Simulation summary

DFT (r2SCAN) predicts that tetragonal intermetallic Nb2Pt3 (space group I4/mmm, #139) has a ρ_calc of 15.99 g/cm3, an E_compound − E_competing phases of 80 meV atom⁻¹, a cohesive energy (E_coh) of 6.65 eV/atom and a Fermi-level density of states of 0.53 per eV per atom.
In experiments on HgTe (F-43m), the density is 8.07 g/cm³ (coloradoite, natural mineral) and the cohesive energy is 295 kJ/mol, or 1.53 eV per atom (heats of formation). r2SCAN+rVV10 predicts that zinc-blende HgTe has a ρ_calc of 7.84 g/cm3, a cohesive energy (E_coh) of 1.78 eV/atom and a Fermi-level density of states of 0.005 per eV per atom.
DFT (r2SCAN) gives trigonal titanium niobium carbide Ti2NbC3 (space group P-3m1, #164) a ρ_calc of 5.91 g/cm3, an E_compound − E_competing phases of 10 meV atom⁻¹, a cohesive energy (E_coh) of 7.33 eV/atom and a Fermi-level density of states of 0.26 per eV per atom.
DFT (r2SCAN) gives monoclinic LaTaO4 (space group P21/c, #14) a ρ_calc of 7.78 g/cm3, an E_compound − E_competing phases of -54 meV atom⁻¹ and a cohesive energy (E_coh) of 7.40 eV/atom.
DFT (r2SCAN) gives cubic manganese cobalt silicide Mn3Co4Si (space group Im-3m, #229) a ρ_calc of 7.95 g/cm3, an E_compound − E_competing phases of 54 meV atom⁻¹, a cohesive energy (E_coh) of 4.44 eV/atom and a Fermi-level density of states of 0.43 per eV per atom.
DFT (r2SCAN) gives Pb4Zr3TiO12 (space group Pm) a ρ_calc of 7.84 g/cm3, an E_compound − E_competing phases of 29 meV atom⁻¹ and a cohesive energy (E_coh) of 6.00 eV/atom.
r2SCAN+rVV10 gives monoclinic intermetallic Hg2InBi5 (space group Cm, #8) a ρ_calc of 10.77 g/cm3, an E_compound − E_competing phases of 106 meV atom⁻¹, a cohesive energy (E_coh) of 2.01 eV/atom and a Fermi-level density of states of 0.37 per eV per atom.
DFT (r2SCAN) predicts that trigonal intermetallic Ta3Mn7FeAl (space group P3m1, #156) has a ρ_calc of 9.98 g/cm3, an E_compound − E_competing phases of 80 meV atom⁻¹, a cohesive energy (E_coh) of 4.62 eV/atom and a Fermi-level density of states of 0.63 per eV per atom.
DFT (r2SCAN) gives hexagonal Ca3AsP2 (space group P-62m, #189) a ρ_calc of 2.86 g/cm3, an E_compound − E_competing phases of 10 meV atom⁻¹ and a cohesive energy (E_coh) of 3.92 eV/atom.
DFT (r2SCAN) predicts that TiTa2B4 (space group Immm) has a ρ_calc of 10.65 g/cm3, an E_compound − E_competing phases of 15 meV atom⁻¹, a cohesive energy (E_coh) of 7.45 eV/atom and a Fermi-level density of states of 0.18 per eV per atom.
Measurements on Nb5Ge3 (I4/mcm) find a density of 8.55 g/cm³ (W5Si3 type, X-ray density). DFT (r2SCAN) predicts that Nb5Ge3 (space group I4/mcm) has a ρ_calc of 8.50 g/cm3, an E_compound − E_competing phases of 13 meV atom⁻¹, a cohesive energy (E_coh) of 6.02 eV/atom and a Fermi-level density of states of 0.45 per eV per atom.
When LaRe2Si2 (Imma) is measured, the density is 10.42 g/cm³ (single crystal, X-ray density, X-ray diffraction). DFT (r2SCAN) predicts that orthorhombic lanthanum rhenium silicide LaRe2Si2 (space group Imma, #74) has a ρ_calc of 10.17 g/cm3, an E_compound − E_competing phases of -35 meV atom⁻¹, a cohesive energy (E_coh) of 6.19 eV/atom and a Fermi-level density of states of 0.31 per eV per atom.
DFT (r2SCAN) predicts that NaVO2 (space group R-3m) has a ρ_calc of 4.27 g/cm3 and an E_compound − E_competing phases of -47 meV atom⁻¹.
DFT (r2SCAN) predicts that rhombohedral zirconium tantalum carbide Zr3Ta2C5 (space group R-3m, #166) has a ρ_calc of 9.47 g/cm3, an E_compound − E_competing phases of 6 meV atom⁻¹, a cohesive energy (E_coh) of 8.02 eV/atom and a Fermi-level density of states of 0.24 per eV per atom.
DFT (r2SCAN) gives tetragonal barium platinum silicide BaPtSi3 (space group I4mm, #107) a ρ_calc of 7.02 g/cm3, an E_compound − E_competing phases of 14 meV atom⁻¹, a cohesive energy (E_coh) of 4.99 eV/atom and a Fermi-level density of states of 0.33 per eV per atom.
rev-vdW-DF2 predicts that monoclinic rubidium rhodium telluride Rb2Rh3Te6 (space group C2/m, #12) has a ρ_calc of 6.01 g/cm3, an E_compound − E_competing phases of 40 meV atom⁻¹ and a Fermi-level density of states of 0.40 per eV per atom.
r2SCAN+rVV10 gives tetragonal LiCu2SbS4 (space group I-42m, #121) a ρ_calc of 4.03 g/cm3, an E_compound − E_competing phases of 18 meV atom⁻¹ and a cohesive energy (E_coh) of 3.65 eV/atom.
In experiments on Nb2AlC (P63/mmc), the density is 6.5 g/cm³ (theoretical density from lattice parameters). DFT (r2SCAN) predicts that Nb2AlC MAX phase (space group P63/mmc) has a ρ_calc of 6.41 g/cm3, an E_compound − E_competing phases of 1 meV atom⁻¹, a cohesive energy (E_coh) of 6.61 eV/atom and a Fermi-level density of states of 0.39 per eV per atom.
r2SCAN+rVV10 gives Ga2SnTe (space group I-42d) a ρ_calc of 5.43 g/cm3, an E_compound − E_competing phases of 41 meV atom⁻¹ and a cohesive energy (E_coh) of 3.18 eV/atom.
DFT (r2SCAN) predicts that tetragonal intermetallic PdCu4 (space group P42/m, #84) has a ρ_calc of 9.80 g/cm3, an E_compound − E_competing phases of 14 meV atom⁻¹, a cohesive energy (E_coh) of 4.00 eV/atom and a Fermi-level density of states of 0.30 per eV per atom.
r2SCAN+rVV10 predicts that rhombohedral mercury gallium selenide Hg3Ga2Se6 (space group R3, #146) has a ρ_calc of 6.76 g/cm3, an E_compound − E_competing phases of 52 meV atom⁻¹ and a cohesive energy (E_coh) of 2.65 eV/atom.
DFT (r2SCAN) gives PrPd2P2 (space group I4/mmm) a ρ_calc of 7.97 g/cm3, an E_compound − E_competing phases of 23 meV atom⁻¹ and a Fermi-level density of states of 0.28 per eV per atom.
vdW-DF3-opt2 gives monoclinic PdSeO3 (space group P21/m, #11) a ρ_calc of 5.16 g/cm3 and an E_compound − E_competing phases of 4 meV atom⁻¹.
DFT (r2SCAN) predicts that cubic intermetallic LiTiCoSn (space group F-43m, #216) has a ρ_calc of 6.92 g/cm3, an E_compound − E_competing phases of 25 meV atom⁻¹ and a cohesive energy (E_coh) of 3.95 eV/atom.
DFT (r2SCAN) predicts that triclinic U3O8(OH)2 (space group P-1, #2) has a ρ_calc of 6.72 g/cm3, an E_compound − E_competing phases of 0 meV atom⁻¹ and a cohesive energy (E_coh) of 6.10 eV/atom.
In experiments on Mn3O4 (I41/amd), the cohesive energy is 3226.6 kJ/mol, or 4.7774 eV per atom (298 K). In experiments on Mn3O4 (hausmannite, I41/amd), the density is 4.7 g/cm³. DFT (r2SCAN) gives Mn3O4 (space group Pbcm) a ρ_calc of 5.41 g/cm3, an E_compound − E_competing phases of 46 meV atom⁻¹ and a cohesive energy (E_coh) of 5.04 eV/atom.
DFT (r2SCAN) predicts that ScNi3Ga2 (space group P63/mmc) has a ρ_calc of 7.45 g/cm3, an E_compound − E_competing phases of -16 meV atom⁻¹, a cohesive energy (E_coh) of 4.50 eV/atom and a Fermi-level density of states of 0.45 per eV per atom.
DFT (r2SCAN) gives MnFeGe (space group P-3m1) a ρ_calc of 7.74 g/cm3, an E_compound − E_competing phases of 97 meV atom⁻¹, a cohesive energy (E_coh) of 3.98 eV/atom and a Fermi-level density of states of 0.57 per eV per atom.
r2SCAN+rVV10 predicts that cubic lithium copper antimonide Li2CuSb (space group F-43m, #216) has a ρ_calc of 5.36 g/cm3, an E_compound − E_competing phases of 32 meV atom⁻¹ and a cohesive energy (E_coh) of 3.01 eV/atom.
DFT (r2SCAN) predicts that cubic barium scandium oxide BaScO3 (space group Pm-3m, #221) has a ρ_calc of 5.25 g/cm3, an E_compound − E_competing phases of 101 meV atom⁻¹, a cohesive energy (E_coh) of 5.96 eV/atom and a Fermi-level density of states of 0.69 per eV per atom.
Experiment gives CsMo3Se3 (P63/m) a density of 6.15 g/cm³ (X-ray density). DFT (r2SCAN) predicts that hexagonal cesium molybdenum selenide CsMo3Se3 (space group P63/m, #176) has a ρ_calc of 5.91 g/cm3, an E_compound − E_competing phases of -64 meV atom⁻¹ and a cohesive energy (E_coh) of 4.47 eV/atom.
DFT (r2SCAN) gives tetragonal Cu2BeSiTe4 (space group I-42m, #121) a ρ_calc of 5.58 g/cm3, an E_compound − E_competing phases of 34 meV atom⁻¹ and a cohesive energy (E_coh) of 3.35 eV/atom.